Within HSE06 on r²SCAN geometries, an O atom (neighbours Ga at 1.97 Å (which has 4 O), Zn at 2.04 Å (4 O), Zn at 2.09 Å (4 O), In at 2.17 Å (4 O); 3.3 Å from the defect) at an O vacancy holding one H (charge 0; as H on metal; the missing O was bonded to 2 In, 1 Ga and 1 Zn; nearest metals Ga at 2.1 Å, In at 2.2 Å, Zn at 2.3 Å, In at 2.3 Å and Zn at 3.3 Å) in amorphous InGaZnO4 (remark: not checked against measurements; a learned potential made the glass; the structure isn't a minimum in HSE06; it may ionize in a larger cell; this form is never the stable one in HSE06) is found to have an isotropic hyperfine interaction constant of the ¹⁷O nucleus of -53.5 MHz, a smallest-magnitude principal component of the oxygen-17 hyperfine interaction of -44.0 MHz, an intermediate-magnitude principal value of the ¹⁷O hyperfine tensor of -44.2 MHz and a principal ¹⁷O hyperfine coupling constant of largest magnitude of -72.2 MHz.